Simulation summary

With rev-vdW-DF2, we obtain for free-standing 2H-WSe2 monolayer with Au at the W site a charge state with the lowest formation energy at midgap EF of 0.00 e.
Calculations on an adatom of Pt on free-standing monolayer 2H-MoS2 with rev-vdW-DF2 yield a charge state with the lowest formation energy at midgap EF of 0.00 e.
Calculations on free-standing 2H-MoSe2 monolayer with W at the Mo site with rev-vdW-DF2 yield a charge state with the lowest formation energy at midgap EF of 0.00 e.
Calculations on free-standing 2H-MoTe2 monolayer with Y at the Te site with rev-vdW-DF2 yield a charge state with the lowest formation energy at midgap EF of 0.00 e.